Computed values

formula & space group & case & theory & remark & result \\
\hline
HfFeSi & Pnma & (010) surface, 7.9 Å film & PBEsol & doubtful & ⟨dNN⟩ 2.387 Å; vertical distance between the film's topmost and bottommost nuclei 6.172 Å; closest atom–atom distance 2.270 Å \\
O2 Si1 & P6₃22, #182 & neutral missing oxygen atom (V_O) (site 2 of 2), 36-atom cell, O-rich & PBE & doubtful & E_form 5.26 eV \\